{"compound": "AlFeY₂O₆", "space_group": "P2₁/c, #14", "method": "r2SCAN+U", "F_vib(50 K) [meV/atom]": 69, "F_vib(100 K) [meV/atom]": 68, "F_vib(200 K) [meV/atom]": 61, "F_vib(298 K) [meV/atom]": 46, "F_vib(600 K) [meV/atom]": -33, "F_vib(1000 K) [meV/atom]": -193}
{"compound": "ScNa₃Br₆", "space_group": "P3̄1c, #163", "method": "r2SCAN+rVV10", "rms vibrational amplitude of sodium along a single axis at T = 298 K [Å]": 0.179, "rms vibrational amplitude of scandium along a single axis at T = 298 K [Å]": 0.146, "rms vibrational amplitude of bromine along a single axis at T = 298 K [Å]": 0.173}
{"compound": "BiMnB₂O₆", "space_group": "P1̄, #2", "system": "at 300 K", "method": "r2SCAN+U", "lattice component of thermal conductivity (κl) [W/(m·K)]": 4.1, "κL (isotopically pure) [W/(m·K)]": 4.1, "κL at 100 nm grain size [W/(m·K)]": 3.2, "lattice thermal diffusivity [mm²/s]": 1.6, "constant-volume volumetric heat capacity ρc_v [MJ/(m³ K)]": 2.50, "heat-capacity-weighted mean anharmonic linewidth relative to frequency (%)": 2.9}
{"compound": "Tb₄Na₅Si₄O₁₆F", "space_group": "I4̄, #82", "method": "r²SCAN", "average Na vibrational frequency ωav [cm^-1]": 169, "average Tb vibrational frequency ωav [cm^-1]": 146, "average Si vibrational frequency ωav [cm^-1]": 601, "average O vibrational frequency ωav [cm^-1]": 469, "average F vibrational frequency ωav [cm^-1]": 263}